W_Ga with an additional F near the a-SiO2/a-InGaZnO4 interface, model 2, a-InGaZnO4 side of interface 1, d = 6.8 Å by HSE06 (remark: one site in one model; includes a wider rearrangement of the stack; not checked against measurements) → binding energy (positive if bound) relative to interstitial F 7.0 Å into the amorphous InGaZnO4 (Fermi level at the VBM of amorphous InGaZnO4) -2.27 eV, binding energy (positive if bound) relative to interstitial F 7.0 Å into the amorphous InGaZnO4 (Fermi level at mid-gap of amorphous InGaZnO4) 0.81 eV, binding energy (positive if bound) relative to interstitial F 7.0 Å into the amorphous InGaZnO4 (Fermi level at the CBM of amorphous InGaZnO4) 0.81 eV